First-principles data

Within r2SCAN+rVV10, CdPaI$_2$F$_6$ (Cmmm, orthorhombic) is found to have a principal EFG component V$_{zz}$ at the Cd site of -14.5 ×10²¹ V/m², a Cd-site field-gradient asymmetry parameter of 0.23, a principal EFG component V$_{zz}$ at the I site of -63.9 ×10²¹ V/m², an I-site field-gradient asymmetry parameter of 0.70, an I quadrupolar coupling constant C$_Q$ (absolute value) of 1063 MHz and a highest pure quadrupole resonance frequency of iodine of 295 MHz. Sc$_2$Zr$_4$Sn$_3$C$_3$ (C2/c, monoclinic) was studied in r2SCAN, where its principal EFG component V$_{zz}$ at the Sc site equals 1.56 ×10²¹ V/m², its Sc-site field-gradient asymmetry parameter equals 0.19, its Sc quadrupolar coupling constant C$_Q$ (absolute value) equals 8.28 MHz and its highest pure quadrupole resonance frequency of scandium equals 1.77 MHz. Ho$_2$Co$_2$Al (Immm, orthorhombic) was studied in r2SCAN, where its principal EFG component V$_{zz}$ at the Co site equals 1.37 ×10²¹ V/m², its Co-site field-gradient asymmetry parameter equals 0.39, its Co quadrupolar coupling constant C$_Q$ (absolute value) equals 13.9 MHz, its highest pure quadrupole resonance frequency of cobalt equals 2.92 MHz, its principal EFG component V$_{zz}$ at the Al site equals 2.61 ×10²¹ V/m² and its Al-site field-gradient asymmetry parameter equals 0.78. FeMgO<sub>6</sub>Si<sub>2</sub> (C2/c) was studied in r2SCAN+U, where its principal EFG component V$_{zz}$ at the Mg site equals -2.43 ×10²¹ V/m², its Mg-site field-gradient asymmetry parameter equals 0.13, its Mg quadrupolar coupling constant C$_Q$ (absolute value) equals 11.7 MHz, its highest pure quadrupole resonance frequency of magnesium equals 3.50 MHz, its principal EFG component V$_{zz}$ at the Fe site equals 19.8 ×10²¹ V/m² and its Fe-site field-gradient asymmetry parameter equals 0.17.